{"formula": "silicon", "case": "substitutional Cl atom (ClSi)", "xc": "DFT-HSE06", "remark": "a charge may not be stable", "double donor level (2+/+) above E_v [eV]": 0.21, "double donor level (2+/+) below E_c [eV]": 0.93}
{"formula": "the fcc Ir(111) / about 10 Å of melt-quenched Ta3SiN2 / fcc Ir(111) junction", "case": "mean of 3 small samples, listed from the bottom up, close-packed rows parallel, the two leads aligned", "xc": "r2SCAN + Landauer transport", "remark": "this method missed its lab check on sharp joins of pure metals; a learned potential made the glass", "ASR (area-specific resistance) [fΩ m²]": 4.14}
{"formula": "SiHCl₂* → SiHCl* + Cl* on Ru(0001)", "xc": "rev-vdW-DF2", "remark": "the barrier may be far too high, as the path may not begin at the reactant's lowest pose", "Cl-Si bond length in the transition state (breaking bond) [angstrom]": 2.37, "transition-state imaginary-mode wavenumber with immobile slab atoms, sign dropped [cm-1]": 81, "q_Bader(ads) at the TS [e]": -0.12, "ΔE_ZPE‡ for the forward reaction [eV]": 0.03}
{"formula": "amorphous Ga-Zn-O with Ga:Zn = 1:5", "case": "Ga atom (neighbours O at 1.84, 1.85 and 1.87 Å; nearest metal Zn at 2.67 Å; 2.77 Å from the defect) with the most spin in its sphere at an O vacancy holding one H (charge 0; as H on metal; the missing O was bonded to 1 Ga and 2 Zn; nearest metals Zn at 1.8 Å, Zn at 2.1 Å, Zn at 2.7 Å, Zn at 2.8 Å and Ga at 2.8 Å)", "xc": "LAK on r2SCAN geometries", "remark": "not checked against measurements; a learned potential made the glass; the structure isn't a minimum in HSE06; the isotropic part lacks core polarization; this form is never the stable one in HSE06", "a_iso for ⁶⁹Ga [MHz]": 1056, "principal value of A(⁶⁹Ga) with the smallest magnitude [MHz]": 999, "intermediate-magnitude ⁶⁹Ga A-tensor principal component [MHz]": 1006, "⁶⁹Ga HFC tensor principal value of greatest magnitude [MHz]": 1163}
{"formula": "the 180° domain wall on (010) in polar orthorhombic (Pca21) ZrO2", "case": "with the tetragonal pattern kept and the polar layers in register, strained across the polar axis by -1.5% along a and 0% along b", "xc": "LDA on r2SCAN+rVV10 geometries", "remark": "not checked against measurements", "domain wall energy [mJ/m²]": 256.9, "barrier to translate the whole wall by one step with each O remaining in its original cation tetrahedron [mJ/m²]": 20.6}
{"formula": "wurtzite Al0.67Sc0.33N with Ga on 25% of the cation sites", "case": "stress-free, one quasi-random Al20Sc16Ga12N48 cell", "xc": "DFT-PBEsol", "longitudinal acoustic velocity along c (open circuit) [km s⁻¹]": 7.76}
{"formula": "gaseous IrF2Cl", "case": "name: chlorodifluoroiridium", "xc": "binary-encounter-Bethe (BEB) theory on Hartree-Fock orbitals with an ωB97M-V threshold", "remark": "not checked against measurements; Hartree-Fock's electronic state may differ from DFT's", "⟨σ_ion v⟩ for Maxwellian electrons at kT_e = 2 eV [m³/s]": 8.8e-17, "⟨σ_ion v⟩ for Maxwellian electrons at kT_e = 3 eV [m³/s]": 9.5e-16, "⟨σ_ion v⟩ for Maxwellian electrons at kT_e = 5 eV [m³/s]": 7.9e-15, "⟨σ_ion v⟩ for Maxwellian electrons at kT_e = 10 eV [m³/s]": 5e-14}
{"formula": "amorphous phase of In-Ga-Zn-O with 1:3:6 cation stoichiometry", "case": "O atom (bonded to 2 Ga and 2 Zn; 2.79 Å from the defect) at interstitial H (charge +1; as a hydroxyl; nearest metals Ga at 2.3 Å, Zn at 2.5 Å, In at 2.6 Å, In at 2.9 Å and Ga at 2.9 Å)", "xc": "DFT-r2SCAN", "remark": "such values missed their lab check; a learned potential made the glass", "oxygen-17 quadrupolar coupling C_Q [MHz]": 2.95, "quadrupolar asymmetry": 0.59}
{"formula": "sulfur substituted for scandium at the coincidence-site-lattice (CSL) interface of Al₃Sc(111) and Ru(0001)", "case": "interfacial solute density of one atom per 0.87 nm², 3:13 surface cells in coincidence at 16.1°, ruthenium layer strained by 2.7% and 2.7%", "xc": "DFT-PBEsol", "remark": "the same calculation in r2SCAN missed its lab check; an idealized interface, with no sites tried inside the Ru; the conductor would break within itself first", "Rice-Wang strengthening energy per solute atom (positive = strengthening, negative = embrittling), solute remaining on the Ru surface [eV]": -1.40}
{"formula": "amorphous InGaZnO4 (cooled at 270 K/ps)", "case": "Zn atom (neighbours O at 1.93, 1.93, 1.96 and 2.12 Å; nearest metal In at 2.86 Å), defect-free, quenched sample 6", "xc": "HSE06 ΔSCF on r2SCAN geometries", "remark": "not checked against measurements; a learned potential made the glass", "ΔE_B(Zn 2p) with respect to the pristine-film Zn average [eV]": -0.24}
{"formula": "(21-30)-oriented 180° domain wall in BN with the wurtzite structure", "case": "IDB* domain wall, kink-to-kink distance 2½ cells, elementary step carried by the kinks already present", "xc": "r2SCAN+rVV10", "remark": "this method missed its lab check", "expansion across the domain wall [pm]": 3}
{"formula": "Sc3RhC4", "sg": "C2/m", "case": "r2SCAN structure, axes c < a < b", "xc": "r2SCAN with spin–orbit coupling", "⟨v_F⟩ [×10⁵ m/s]": 3.44}
{"formula": "the reaction CH2CC* → CHCC* + H* on Ni/Si-terminated NiSi(111)", "xc": "RPBE//rev-vdW-DF2", "activation barrier relative to the adsorbed reactant [eV]": 0.94}
{"formula": "α-cristobalite SiO2(101) with 4.9 single silanols per nm²", "case": "F atom (bonded to Ta; F-Ta 1.84 Å) of intact adsorbed TaF5, coverage 0.61 per nm²", "xc": "PBEsol ΔSCF on r2SCAN+rVV10 geometries", "remark": "not checked against measurements", "shift in fluorine 1s binding energy from that of fluorine bonded to tantalum at a distance of 1.84 Å in TaF₅ vapour [eV]": -1.19}
{"formula": "polar orthorhombic (Pca21) ZrO2 with Mg on 3.12% of the cation sites and compensating vacancies on 1.56% of the O sites", "case": "(111) film at +1% biaxial strain, one quasi-random Zr31MgO63 cell", "xc": "DFT (LDA)", "remark": "not checked against measurements", "lattice parameter a [angstrom]": 5.227, "lattice parameter b [angstrom]": 5.039, "lattice constant c [angstrom]": 5.053}
{"formula": "SiCl2 adsorbed on bare monoclinic HfO2(-111)", "case": "coverage 0.76 per nm², intact", "xc": "r2SCAN+rVV10", "remark": "a bond of the surface opens", "energy cost of deforming the surface to its adsorbed geometry [eV]": 6.90, "distortion energy of the adsorbate, E_dist,ads [eV]": 0.06, "interaction energy of the deformed adsorbate and surface [eV]": -8.32, "E_ads,nl (nonlocal dispersion part of the adsorption energy) [eV]": -0.31, "adsorption-induced change in zero-point energy [eV]": 0.10, "highest adsorbate harmonic frequency [cm-1]": 1029}
{"formula": "Ag adatom on bare TiN(100)", "xc": "r2SCAN+rVV10", "remark": "this method missed its lab check on metal adatoms; the program warned about an electronic state", "adsorption energy referenced to the isolated gas-phase atom (negative if bound) [eV]": -1.540}
{"formula": "Si3≡Si• center with its central Si replaced by N near the interface between HfO₂ and Si(001)", "case": "0.7 Å into the silicon from its lower (001) interface with HfO₂ (interface 2)", "xc": "DFT-r2SCAN", "remark": "one site in one model; one charge is only metastable; its depth differs with its charge; the same calculation in HSE06 missed its lab check", "ε(0/-1) − E_VBM, Si [eV]": 1.24, "ε(0/-2) − E_VBM, Si [eV]": 0.92}
{"formula": "a-Al₂O₃ with a surface OH coverage of 7.2 per nm²", "case": "reaction Ru(cymene)(chd) → Ru(cymene)* + chd (Ru(cymene)(chd) = (1,3-cyclohexadiene)(p-cymene)ruthenium), in-plane cell area 1.11 nm²", "xc": "r2SCAN+rVV10", "remark": "this method missed its lab check on barriers; a lower path may exist; crowded by its periodic images; one patch of a glass that a learned potential made; the products lie above the transition state; the saddle may be that of another motion; the slab has a lower form", "apparent activation energy relative to the separated reactants [eV]": 0.16}
{"formula": "Cu(H₂O)₄+ + CH₂N₅- = Cu(CH₂N₅)(H₂O) + 3 H₂O (in aqueous solution)", "case": "ligand, in any protonation state: 5-aminotetrazolate", "xc": "ωB97M-V/C-PCM//B3LYP-D4 with no outer waters", "remark": "the same calculation in ωB97M-V/SMD missed its lab check", "binding constant expressed as log10 K at 25 °C": 8.6}
{"formula": "bare Mo(110)", "case": "S atom (bonded to 4 Mo of the surface) of reacted SF6 (split into S (on Mo) and 6 × F (on Mo)), coverage 0.89 per nm²", "xc": "r2SCAN ΔSCF on r2SCAN+rVV10 geometries", "remark": "not checked against measurements; other products may be lower", "ΔBE(S 2p3/2) vs. S bonded to 6 F in gas-phase SF₆, after adding the work function Φ of the adsorbate-free surface [eV]": -13.93, "initial-state S 2p3/2 CLS vs S bonded to 6 F in SF₆(g), after adding Φ of the adsorbate-free surface [eV]": -9.67, "final-state (FS) term of the S 2p3/2 CLS (ref. S bound to 6 F in SF₆ gas, adsorbate-free surface WF added) [eV]": -4.26}
{"formula": "bare Pt(111)", "case": "one impact of a neutral 14.3 eV Xe atom, incident at 45° from the normal, on a line that passes 1.09 Å from Pt at the top and 1.00 Å from Pt at the top, slab at 0 K, depths below the host's highest atom, negative above it", "xc": "r2SCAN molecular dynamics", "remark": "one trajectory, not a mean", "PE gain (t = 87.7 fs) [eV]": 6.16, "PE gain (t = 96.1 fs) [eV]": 3.91, "PE gain (t = 137.8 fs) [eV]": 3.80, "PE gain (t = 177.6 fs) [eV]": 4.15, "PE gain (t = 236.9 fs) [eV]": 3.85, "PE gain (t = 276.5 fs) [eV]": 3.37}
{"formula": "SiBCN (amorphous, 8 at% H, model formula Si₂₈B₂₄N₅₄C₈H₁₀)", "case": "reaction B-C + HF → B-F + H-C of one molecule with one B-C bond, at one 1.55 Å bond picked for a low transition state, with the attacked B bonded to 2 N and 1 C, and the leaving C to 3 B and 1 Si at angles of 93°, 99° and 105° to the bond, at the transition state", "xc": "r2SCAN+rVV10", "remark": "the glass is a bond-switching model", "imaginary wavenumber ν̃‡ with the spectator glass atoms fixed [cm-1]": 913, "distance of the departing carbon atom from the attacked boron atom [angstrom]": 1.68, "B···F separation of the attacked centre and the guest molecule's F [angstrom]": 1.77, "r(F_mol···H_transferred) [angstrom]": 1.28, "separation between the departing carbon and the hydrogen being transferred [angstrom]": 1.35}
{"formula": "Cs₇O", "sg": "P-6m2", "case": "r2SCAN-optimized geometry", "xc": "LAK + Boltzmann transport with a constant mean free path", "remark": "not checked against measurements", "transverse ordinary magnetoresistance Δρ/ρ_0 (three-axis mean, B × mean free path = 100 T·nm) [%]": 13, "transverse ordinary magnetoresistance Δρ/ρ_0 (three-axis mean, B × mean free path = 1000 T·nm) [%]": 200, "orbital Δρ/ρ (B ∥ I, three-axis average, Bℓ = 100 T nm) [%]": 6.6, "orbital Δρ/ρ (B ∥ I, three-axis average, Bℓ = 1000 T nm) [%]": 53}